DFT results

Compound & Symmetry & Case & Method & Magnetic moment [μB per atom] \\
\hline
CrIr$_{2}$Sn & #225 & - & PBEsol+SOC & 0.95 \\
BaCuO$_{6}$S & #149 & - & GGA-PBEsol & 0.11 \\
Co$_{6}$PdPt & #225 & - & GGA-PBEsol & 1.39 \\
BrCs$_{2}$F$_{6}$Fe & #139 & -1.2% uniaxial strain along [110] & HSE12 & 0.50 \\
CoNi$_{2}$Ru$_{5}$ & #139 & at 4 GPa & GGA-PBEsol & 0.22 \\
Al5MoRh4 & P4/mmm & on the lattice of Ti5MoRh4 & LDA (VWN) & 0.03 \\
Co2Ni2GeSi & P4mm & on the lattice of Pt2Ni2GeSi & PBEsol+SOC & 0.24 \\
Co$_{3}$Ni$_{3}$Pd$_{2}$ & #156 & - & HSE06 hybrid DFT & 1.08 \\